At the DFT-HSE06 level, ScAsS2 [No. 15] (remark: doubtful: it includes the strain energy of another functional's geometry) shows a formation energy of -1.1 eV per atom.

At the DFT-PBEsol level, Rb3AgH4 [No. 44] shows a volume of 21 Å³ per atom.

At the rev-vdW-DF2 level, Li2MgZnN2 [No. 160] shows a computed smallest direct gap of 1.433 eV.

At the M11 level, Cd4ZnSTeSe3 [No. 5] (uniaxial strain ε = +2.4% along [010]) shows a computed smallest direct gap of 6.551 eV.

According to TM, TiCoSi [No. 189] (ε_biax = -4.5% in the (10-10) plane, all other strains zero) has a density of states within about 0.2 eV of the Fermi level of 0.695 states/eV per atom.

According to DFT-PBEsol, ordered AlAs0.25Sb0.75 [No. 160] has a formation energy of -0.2 eV per atom.

According to r²SCAN+rVV10, Pt10CuNi [P2/m] has a magnetic moment of 0.2 μB per atom.

At the DFT-PBEsol level, Ta2WMo6 [No. 12] (uniaxial strain ε = -1% along [001]) shows a volume of 16 Å³ per atom.